DFT results

Crystal, Case, Theory, Remark, Result
bare TiN(100) surface, "reaction [C2H6N]* + RuCpEt(CO)2 → [C2H6N]Ru(C5H5)Et(CO)* + CO (RuCpEt(CO)2 = dicarbonyl(cyclopentadienyl)(ethyl)ruthenium) at a full inhibitor layer of bis(dimethylamino)dimethylsilane (bound by SiMe2(NMe2)2 → SiC4H12N* + C2H6N*; 1.1 per nm²), surface cell area 1.78 nm²", r2SCAN+rVV10, an unconfirmed saddle; its electronic state is in doubt, reacting Ru-N distance at the transition state 2.26 angstrom; reacting Ru-C distance at the transition state 2.65 angstrom
clean (0001) surface of ruthenium, "reaction [C3H3N2]* + Ru(tmm)(CO)3 → [C3H3N2]Ru(tmm)(CO)2* + CO (Ru(tmm)(CO)3 = tricarbonyl(trimethylenemethane)ruthenium) at a full inhibitor layer of imidazole (bound by imidazole → C3H3N2* + ½ H2; 4.4 per nm²), surface cell area 1.57 nm²", r2SCAN+rVV10, a spectator ligand has slipped on or left its metal; an unconfirmed saddle, reacting Ru-N distance at the transition state 2.19 angstrom; reacting Ru-C distance at the transition state 2.59 angstrom
clean (111) surface of copper, "reaction [C8H20NSi]* + Ru(EtCp)2 → EtCp* + [C8H20NSi]Ru(EtCp)* (Ru(EtCp)2 = bis(ethylcyclopentadienyl)ruthenium) at a full inhibitor layer of butyl(dimethylamino)dimethylsilane (bound by SiMe2(nBu)(NMe2) → SiC8H20N* + ½ H2; 1.3 per nm²), surface cell area 1.48 nm²", r2SCAN+rVV10, an unconfirmed saddle, reacting Ru-N distance at the transition state 3.30 angstrom; smallest of 5 reacting Ru–C interatomic distances at the saddle point 2.20 angstrom; maximum reacting Ru-C separation at the transition state among 5 2.93 angstrom; reacting C-Cu distance at the transition state 2.96 angstrom